At the HSE06 level, interstitial H next to interstitial O in beta-Si3N4 [P63/m] (charge 0, spin 1/2, about C1 symmetry, nucleus: Si with 4 N at 1.71 to 1.75 Å, 2.94 Å from the atom with the most spin) (remark: this charge is never the stable one) shows a N↑ − N↓ in the atom's Voronoi cell of 0.002 electrons, a site-projected net spin of s character (PAW sphere) of -0.001 electrons, a local p-channel spin population (PAW-sphere projection) of -0.002 electrons and a d-orbital spin population in the atom's PAW sphere of 0.002 electrons.
According to DD-PBE0 on HSE06 geometries, nickel substituting for silicon in 4H-SiC (4H polytype, charge -2, spin 1, on the hexagonal site of Si, about C3v symmetry, nucleus: Si with 4 C at 1.83 to 1.91 Å, 3.06 Å from the atom with the most spin, mean of 6 alike) has a N↑ − N↓ in the atom's Voronoi cell of 0.014 electrons.
According to PBEsol on HSE06 geometries, the boron-manganese pair (B_Si–Mn_i) in Si-I (charge +1, spin 5/2, about C3v symmetry, nucleus: Si with 1 B at 2.09 Å and 3 Si at 2.39 Å, 4.3 Å from the atom with the most spin) has a N↑ − N↓ in the atom's Voronoi cell of 0.023 electrons.
At the r²SCAN on HSE06 geometries level, interstitial Au in α-quartz SiO2 [P3221] (charge 0, spin 1/2, about C1 symmetry, nucleus: Si with 4 O at 1.62 to 1.71 Å and 1 Au at 2.42 Å, 2.42 Å from the atom with the most spin) (remark: this charge is never the stable one) shows a N↑ − N↓ in the atom's Voronoi cell of 0.083 electrons.